optB88-vdW//rev-vdW-DF2 predicts that the dissociation of adsorbed CH<sub>3</sub>C into adsorbed CH<sub>3</sub> and adsorbed atomic carbon on the Si-terminated (111) surface of C54 TiSi<sub>2</sub> (remark: the same calculation in rev-vdW-DF2 missed its lab check) has an activation barrier relative to the adsorbed reactant of 1.22 eV.

rev-vdW-DF2//r2SCAN+rVV10 gives the reaction SiH3Cl(g) → SiH3* + Cl* (dissociative adsorption) at two bonded surface atoms (bare Si and bare Si) on otherwise H-covered Si(110) (1.25 nm² cell) (remark: r2SCAN+rVV10 missed its lab check on barriers) an activation barrier from the adsorbed state of 0.16 eV, a relative energy of the transition state (zero = separated reactants) of -0.23 eV, a ΔE‡_rev of 1.98 eV and an energetic span of the reaction path (largest rise from any state to a later one) of 0.16 eV.

harmonic transition-state theory on RPBE//rev-vdW-DF2 predicts that the reaction SiCH2CHCH2* → CH2CHCH2* + Si* on Ni-terminated δ-Ni2Si(100) (axes b < a < c) has a log10 of the forward rate coefficient in s⁻¹ at 200 °C of 1.9, a log10 of the forward rate coefficient in s⁻¹ at 300 °C of 3.9 and a log10 of the forward rate coefficient in s⁻¹ at 400 °C of 5.3.

ωB97M-V//ωB97X-D3(BJ) predicts that the gas-phase dissociation GaH2Ph⁺ → GaH2 + Ph⁺ (remark: not checked against measurements) has a reaction energy for dissociation at 0 K of 2.90 eV.

RPBE//r2SCAN+rVV10 gives the reaction PH3(g) + H* → PH2* + H2(g) (exchange with a surface group; the two bonds swap partners) at a surface Si atom on H-passivated Si(001)-(2×1) with one C atom immediately below the reaction site (2.36 nm² slab cell) (remark: not checked against measurements) an activation barrier from the adsorbed state of 2.16 eV, a relative energy of the transition state (zero = separated reactants) of 2.30 eV, a reverse reaction barrier relative to the adsorbed product state of 2.24 eV and an overall energy barrier including desorption (largest rise from any state to a later one) of 2.30 eV.

DFT (PBEsol) gives F solute at the Σ13 (31-40)/[0001] symmetrical tilt grain boundary of hcp Ru (solute concentration at the boundary of 1 atom/0.83 nm²) (remark: only its sign in r2SCAN was checked against measurements) a solute-induced change in the work of separation per solute atom in the Rice-Wang model, lowest-energy site on either fracture surface (negative = embrittling) of -4.01 eV.

DFT (r2SCAN) gives Cu (Fm-3m) (isotropic in-plane tensile strain, (100) orientation, out-of-plane lattice spacing optimized) (remark: not checked against measurements) a theoretical strength σ<sub>th</sub> under biaxial loading (first maximum of true stress vs. strain) of 3.48 GPa, an engineering strain at the ideal biaxial strength of 5 % and a ratio of theoretical strength to biaxial modulus (σ<sub>th</sub>/M) of 0.025.

HSE06 on r2SCAN geometries gives the F-43m InAs host with germanium incorporated at 3.12% of the arsenic lattice positions (5.6×10²⁰ cm⁻³) (periodic impurity array (q = 0), undoped r2SCAN+rVV10 latt. params., w/o SOC) (remark: not checked against measurements) a VBM energy of the doped crystal relative to the pristine VBM, after alignment at the host cores of 0.130 eV, a band-unfolding weight of the VBM state of 94 %, a Ge character at the top of the valence band of 6.5 %, a shift of the conduction band minimum on doping, referenced to the host atomic cores of 0.077 eV, a Bloch character retained by the conduction band edge of 99 % and a Ge-projected weight of the conduction-band edge of 1.5 %.

rev-vdW-DF2 predicts that BH<sub>2</sub>Cl on Mo(111) (remark: some starts fell apart, so it may be short-lived) has a d(B_ads–Mo_surf), shortest of 2.24 angstrom, a d(H_ads–Mo_surf), shortest of 2.10 angstrom, a d(Cl_ads–Mo_surf), shortest of 2.54 angstrom, a r(B–H) within the adsorbate of 1.26 angstrom and a r(B–Cl) within the adsorbate of 2.02 angstrom.

r2SCAN+rVV10//rev-vdW-DF2 gives SiCl<sub>3</sub>N(C(CH<sub>3</sub>)(NCH<sub>3</sub>))(CH<sub>3</sub>)* → Me-amd* + SiCl<sub>3</sub>* on the Ni/Si-terminated NiSi(111) surface (Me-amd: N,N'-dimethylacetamidinate) (remark: the same calculation in rev-vdW-DF2 missed its lab check; a lower, chelated state may have been missed; only an estimate, as no saddle converged) an activation barrier relative to the adsorbed reactant of 0.79 eV.

LC-ωPBE-D3(BJ)/SMD//B3LYP-D4 predicts that OH⁻-induced Si–H bond rupture in SiH(SiH<sub>3</sub>)<sub>2</sub>-H (a molecular model of silicon) in aqueous media (1 M etchant, 4 more waters treated explicitly, associative channel) (remark: this method missed its lab check) has an activation free energy at 25 °C (largest rise from the reactants or any earlier minimum) of 75.2 kJ/mol and a log10 k (Eyring, per bond, k in s⁻¹, 25 °C, 1 M etchant) of -0.4.

ωB97M(2)//PBE0-D3(BJ) gives the gas-phase reaction TiH(NMe2)3 → Ti(NMe2)2 + HNMe2 (remark: not checked against measurements) a reaction enthalpy ΔH<sub>r</sub> at T = 298 K of 257.2 kJ/mol.

PBEsol + Boltzmann transport with a constant mean free path predicts that Hg1 Pt1 (P4/mmm) (cell and coordinates from the r²SCAN meta-GGA) (remark: not checked against measurements) has a transverse orbital magnetoresistance Δρ/ρ at Bλ = 100 T nm (averaged over three axes) of 0.49 %, a transverse orbital magnetoresistance Δρ/ρ at Bλ = 1000 T nm (averaged over three axes) of 16 %, an orbital Δρ/ρ (B ∥ I, three-axis average, Bℓ = 100 T nm) of 0.092 % and an orbital Δρ/ρ (B ∥ I, three-axis average, Bℓ = 1000 T nm) of 1.8 %.

rev-vdW-DF2 on r2SCAN+rVV10 geometries predicts that one Mo atom on free-standing monolayer h-BN with a single N vacancy (remark: the same calculation in r2SCAN+rVV10 missed its lab check) has an E<sub>ads</sub> at the most favorable site, referenced to the isolated atom, positive for binding of 4.06 eV, an energy at the penetration transition state, referenced to the free atom of -1.10 eV, a lowest-energy-site energy with respect to an adatom on the pristine monolayer of -3.80 eV and an energy at the through-sheet saddle point with respect to an adatom on the defect-free sheet of -0.85 eV.

rev-vdW-DF2 gives Al1 Ir1 (110) (Pm-3m) (remark: not checked against measurements) a specific surface energy of 1.97 J/m².

ωB97M-V/SMD//B3LYP-D4 with no outer waters gives [Fe(NO<sub>3</sub>)(H<sub>2</sub>O)<sub>5</sub>]⁺(aq) (octahedral, quintet, ligand bound by 1 O; ligand, in any protonation state: nitrate) a Fe–O(ligand) Wiberg bond index of 0.16, a lowest Fe–H2O bond order (Wiberg) of 0.15 and a highest Wiberg bond index (WBI) between Fe and a coordinated water molecule of 0.17.

r2SCAN+rVV10 gives a free-standing (0001) film of 12 cation layers cut from layered hexagonal (P63/mmc) AlN (indices based on a 3.3 × 3.3 × 4.1 Å unit cell, bare surfaces) (remark: not checked against measurements) an average bond length d<sub>avg</sub> of surface N coordinated to 4 metal atoms of 1.95 angstrom and an average q<sub>Bader</sub> of surface N bound to 4 cations of -2.40 e.

r2SCAN-D4//ωB97X-D3(BJ) gives the gas-phase dissociative electron attachment e⁻ + AlMe2(NSi2H6) → AlMe(NSi2H6) + CH3⁻ (remark: not checked against measurements) a minimum energy thermochemically required for the reaction at 0 K of 3.40 eV.

r2SCAN+rVV10//rev-vdW-DF2 gives the reaction NH2NH* → NHNH* + H* on Ir(211) (remark: the same calculation in rev-vdW-DF2 missed its lab check) an activation barrier relative to the adsorbed reactant of 0.80 eV.

ωB97M-V//ωB97X-D3(BJ) gives the electron-induced heterolytic cleavage CuCl(N<sub>2</sub>) → Cu(N<sub>2</sub>)⁺ + Cl⁻ in the gas phase (remark: not checked against measurements) a minimum energy thermochemically required for the reaction at 0 K of 7.85 eV.

B3LYP-D4/C-PCM with no outer waters gives [Ni(C<sub>2</sub>H<sub>4</sub>N<sub>4</sub>)(OH)(H<sub>2</sub>O)<sub>4</sub>]⁺(aq) (octahedral, triplet, ligand bound by 1 ring N, protonated at ring N; ligand, in any protonation state: 3-amino-1,2,4-triazole) an O–H bond length for the most positively charged H of 0.971 angstrom, a vibrational zero-point energy of 495.2 kJ/mol and a number of atoms coordinated to Ni of 6.

HSE06 on r2SCAN geometries gives an O atom (bonded to 2 Ga and 1 Zn; 2.79 Å from the defect) at an O vacancy holding one H (charge +1; as H on metal; the missing O was bonded to 3 In and 1 Ga; nearest metals In at 2.1 Å, In at 2.2 Å, Ga at 2.3 Å, In at 2.3 Å and Ga at 3.3 Å) in amorphous InGaZnO<sub>4</sub> (a-InGaZnO<sub>4</sub>) (remark: such values missed their lab check; a learned potential made the glass) a ¹⁷O quadrupolar coupling constant C_Q of 5.67 MHz.

RPBE//rev-vdW-DF2 predicts that Al2 Pt1 (331) (Fm-3m) (outer planes as cut: Al/Al/Pt/Al at depths of 0.0/0.7/1.0/1.4 Å) (remark: not checked against measurements; the surface reconstructs far from this termination) has a work function φ of 4.01 eV.

r2SCAN on HSE06 geometries predicts that a hydrogen interstitial (H<sub>i</sub>) in A-type La<sub>2</sub>O<sub>3</sub> (charge 0, spin 1/2, about D3d symmetry, nucleus: O with 6 La at 2.72 to 2.74 Å and 1 H at 3.05 Å, 3.05 Å from the atom with the most spin, mean of 2 alike) (remark: this charge is never the stable one) has a ¹⁷O quadrupolar coupling constant C<sub>Q</sub> of 0.45 MHz and a net unpaired spin inside the atomic Voronoi polyhedron of 0.009 electrons.

DFT (PBEsol) gives W_3 on clean InP(110) (minimum-energy geometry found, adsorbate–surface reaction allowed) (remark: the same calculation in r2SCAN+rVV10 missed its lab check; may include a change of the surface itself; an atom lies within the surface; it reacts with the surface, and a lower structure may well be missing) a binding energy per atom relative to isolated adatoms (positive = bound) of 0.92 eV, a formation energy per atom relative to the bulk metal of 1.90 eV and a cohesive energy per atom of the adsorbed cluster, including its bonding to the surface, vs. free atoms (positive = bound) of 7.24 eV.

DD-PBE0 on HSE06 geometries gives a nitrogen atom occupying an oxygen lattice site complexed with the oxygen vacancy (N<sub>O</sub>–V<sub>O</sub>) in wurtzite ZnO (charge +2, spin 1/2, about Cs symmetry, nucleus: Zn with 1 N at 1.94 Å and 3 O at 1.98 Å, 1.94 Å from the atom with the most spin) (remark: the isotropic part lacks core polarization) an isotropic hyperfine coupling constant of ⁶⁷Zn of -22.7 MHz and an axial component (A∥ − A<sub>iso</sub>)/2 of the ⁶⁷Zn hyperfine tensor of -2.31 MHz.

DFT (r2SCAN) gives O_i defect in amorphous In-Zn oxide, cation ratio In:Zn = 1:3 (at a site where it rests at charge 0 as a peroxide ion, with O bonded to Zn at 2.00 Å, Zn at 2.08 Å, Zn at 2.22 Å, and O bonded to Zn at 2.04 Å, In at 2.13 Å, Zn at 2.13 Å, Fermi level at the conduction band minimum, against ½O2) (remark: a learned potential made the glass; not checked against measurements, and a related check on crystals missed; a single hole may be bound too weakly; one site in one model; a lower form of another sort isn't counted) an E<sub>f</sub> (q = -1) of 0.47 eV.

rev-vdW-DF2 predicts that the reaction Ru(Me-amd)* → Ru* + Me-amd* on Ru/Si-terminated CsCl-type RuSi(110) (Me-amd: N,N'-dimethylacetamidinate) has a transition-state Ru–N bond length for the bond being broken of 3.23 angstrom, a ν‡ (magnitude of the imaginary frequency, fixed slab) of 65 cm-1, a net adsorbate charge at the transition state from Bader analysis of -1.14 e and a zero-point energy correction to the forward activation energy of 0.04 eV.

RPBE gives S substituting for W at the coincidence interface of tetragonal WSi2(110) with N-terminated TiN(111) (one solute atom per 0.71 nm², matched at 4:9 surface cells, rotated by 0.2°, TiN strained by 1.2% and 0.4%) (remark: not checked against measurements; an idealized interface, with no sites tried inside the TiN; the solute relaxes over 1 Å off that site) an E<sub>seg</sub>,min (from a substitutional site in bulk WSi<sub>2</sub>, negative if bound) of -3.93 eV.

PBE0-D3(BJ) predicts that gaseous Zr(iBu)(OMe)3 has a Zr-C internuclear separation (center-ligand) of 2.254 angstrom, a Zr-O internuclear separation (center-ligand) of 1.921 angstrom, a q(Zr) of the central atom, IAO of 1.54 e and a QTAIM atomic charge q(Zr) at the central atom of 2.51 e.

HSE06 on r2SCAN geometries gives In2O3 (Ia-3) with Sc on 6.25% of the In sites (1.9×10²¹ cm⁻³) (periodic array of neutral dopants, site beside 6 O, at the undoped r2SCAN lattice, site symmetry 2, no spin-orbit coupling) (remark: not checked against measurements) a calculated E<sub>C</sub> − E<sub>V</sub> of the undoped host of 2.587 eV.

HSE06 ΔSCF on r2SCAN geometries predicts that amorphous GaZnO_x (Ga/Zn = 1/2) (non-defective cell, melt-quench realization 1) (remark: such values missed their lab check; a learned potential made the glass) has an offset of the mean oxygen 1s minus gallium 2p binding-energy difference from the crystalline beta-Ga<sub>2</sub>O<sub>3</sub> value of -0.09 eV and a change in the site-averaged binding-energy spacing ΔE<sub>B</sub>(O 1s − Zn 2p) on going from crystalline ZnO to the sample of -0.18 eV.